Computed values

Formula  Theory  Remark  Rate per path of hopping in the easiest direction (25 °C) [s⁻¹]  Rate per path of hopping in the easiest direction (100 °C) [s⁻¹]  Rate per path of hopping in the easiest direction (250 °C) [s⁻¹]  Rate per path of hopping in the easiest direction (400 °C) [s⁻¹]
single iridium atom on the (110) face of copper  transition-state theory on RPBE with r2SCAN+rVV10's prefactor  the same calculation in r2SCAN+rVV10 missed its lab check on barriers; the adatom is metastable, as it's lower once it enters or rearranges the surface  14000  630000  4.7e+07  5.1e+08
Mo self-adatom on Mo(110) with 25 at.% Pb in the outermost layer  transition-state theory on r2SCAN+rVV10  not checked against measurements; the adatom is metastable, as it's lower once it enters or rearranges the surface; the added element's arrangement is assumed  5.3e-13  5.6e-08  0.031  46
a single Ru adatom on one layer of pseudomorphic Ta on W(110)  transition-state theory on PBEsol with r2SCAN+rVV10's prefactor  not checked against measurements; the added element's arrangement is assumed  0.53  180  130000  5.2e+06
single ruthenium adatom on Ru(0001) under a 1.5% biaxial tensile strain  transition-state theory on RPBE with r2SCAN+rVV10's prefactor  not checked against measurements  670  62000  1.1e+07  1.8e+08
a single Mo adatom on Ta(110) with W in a quarter of its top layer  transition-state theory on PBEsol with r2SCAN+rVV10's prefactor  not checked against measurements; the added element's arrangement is assumed  2e-08  0.00023  9.8  3600
a single Ir adatom on one layer of pseudomorphic Rh on Ir(111)  transition-state theory on PBEsol with r2SCAN+rVV10's prefactor  not checked against measurements; the added element's arrangement is assumed  1e+08  7.3e+08  6.9e+09  2.4e+10
a single Co adatom on Co(0001) with Ru in a quarter of its top layer  transition-state theory on RPBE  not checked against measurements; the added element's arrangement is assumed  930000  1.9e+07  5.7e+08  3.8e+09
single tungsten atom on the (100) face of rhodium  transition-state theory on r2SCAN+rVV10  this method missed its lab check on barriers; the adatom is metastable, as it's lower once it enters or rearranges the surface; the program warned about an electronic state  3.5e-16  1.4e-10  0.00032  1.1